Computed values

Ca3CdCu2O6 (P2/m) by SevenNet-0 (machine-learned potential) (remark: without LO-TO splitting) → maximum zone-center phonon frequency (no LO-TO splitting) 757 cm-1
hexagonal ZnSe, (10-10) plane strained biaxially by +2.4%, remaining dimensions unchanged by DFT-PBE → avg. NN distance rNN 2.510 Å, shortest Se–X distance (X in the first shell) 2.510 Å, largest Se–ligand distance in the first coordination shell 2.541 Å
MgCd3Zn2Te6 (P3m1), (0001) plane strained biaxially by +2%, remaining dimensions unchanged by DFT-PBEsol → average in-plane stress (σxx + σyy)/2 (tensile > 0) 1.779 GPa
Fe6Co5Ni (Pmmm), +0.8% uniaxial strain along [010] by DFT-PBE → electronic density of states near the Fermi level (within about 0.4 eV) 0.842 states/eV per atom, degree of spin polarisation around EF -62.59 %, maximum spin magnetic moment on a single atom 2.808 Bohr magnetons, elastic strain energy 0.293 meV atom⁻¹, stress along the uniaxial loading direction (positive for tension) 0.915 GPa
TaSnS4 (P-3m1) by DFT-r2SCAN → electronic density of states near the Fermi level (within about 0.2 eV) 0.307 states/eV per atom
CoAl (R-3m), C2/m ordering by optB88-vdW → electronic density of states near the Fermi level (within about 0.4 eV) 0.934 states/eV per atom, degree of spin polarisation around EF -29.23 %, maximum spin magnetic moment on a single atom 0.637 Bohr magnetons
ScBN2 (Aem2) by r²SCAN+rVV10 → electronic density of states near the Fermi level (within about 0.2 eV) 0.030 states/eV per atom
BaSrV3O9 (Cc) by PBE+U → average volume per atom 14 Å³/atom